DFT results

With LDA, we obtain for the (1 0 0) surface of potassium platinum antimonide K2PtSb2 (Cmcm) (6.9 Å thick layer) an E_vac − E_VBM of 2.4 eV.
Calculations on the (001) surface of InBr2 (Pnna) (5.2 Å film) with HSE06 yield an E_vac − E_VBM of 7.1 eV.
Calculations on the (110) surface of Sn2GeSi2 (C2/m) (8.2 Å film, hydrogen-capped) with HSE06 yield an E_vac − E_VBM of 5.1 eV.
Calculations on the (11-20) surface of CoOsF6 (R-3) (13.0 Å film) with r²SCAN yield an E_vac − E_VBM of 6.7 eV.
Calculations on the (0 1 0) surface of Sr2ZnNBi (P21/m) (8.4 Å thick layer) with vdW-DF-cx yield an E_vac − E_VBM of 3.0 eV.
With PBEsol, we obtain for an ultrathin sheet of Hf3ZrS2Se6 an E_vac − E_VBM of 5.6 eV.
Calculations on the (1 1 0) surface of Sr2CaBN3 (P4/mmm) (10.4 Å thick layer) with PBEsol yield an E_vac − E_VBM of 2.7 eV.
Calculations on the (1 0 0) surface of strontium indium nitride SrInN (P4/nmm) (3.8 Å thick layer) with r2SCAN+D3(BJ)-ATM yield an E_vac − E_VBM of 2.8 eV.
Calculations on the (010) surface of In2TiF6 (C2/m) (15.0 Å film) with HSEsol yield an E_vac − E_VBM of 6.6 eV.
Calculations on the (11-20) surface of AlBAs2 (R3m) (7.3 Å thick layer) with TASK yield an E_vac − E_VBM of 5.3 eV.
Calculations on the (0 0 1) surface of pyrite-type ruthenium diselenide (9.0 Å thick layer) with PBEsol yield an E_vac − E_VBM of 5.0 eV.
With PBEsol, we obtain for the (1 1 0) surface of AgBiSF2 (Cmcm) (11.0 Å thick layer) an E_vac − E_VBM of 6.0 eV.
Calculations on the (11-20) surface of silver gallium telluride (AgGaTe2) (R3m) (6.7 Å thick layer) with HISS+SOC yield an E_vac − E_VBM of 5.7 eV.
Calculations on the (11-20) surface of indium aluminum selenide InAlSe2 (R3m) (3.7 Å thick layer) with HSE06 yield an E_vac − E_VBM of 6.0 eV.
Calculations on the (0 0 1) surface of bismuth cobaltite (BiCoO3) (Pnma) (10.6 Å thick layer) with r²SCAN yield an E_vac − E_VBM of 4.4 eV.
With r²SCAN, we obtain for the (1 0 0) surface of lead cadmium sulfide Pb2CdS3 (Imm2) (10.6 Å thick layer) an E_vac − E_VBM of 4.6 eV.